crystal & case & functional & remark & excess-oxygen formation energy at the initially stoichiometric interface (uncorrected, chemical potential set by O$_{2}$ at 0 K) [eV per O added] \\
\hline
W/o-ZrO$_{2}$/W stack in short circuit ((001)-oriented Pca2_1 film, (110)-oriented metal) & 8 cation planes thick, bcc W strained to fit the film, abrupt single-domain model, polarization counted from cubic fluorite, with 1 O added for each outermost cation at its top interface, polarized away from the top interface & PBEsol on r²SCAN+rVV10 geometries & not checked against measurements; includes any change in the interface's reconstruction & -3.82 \\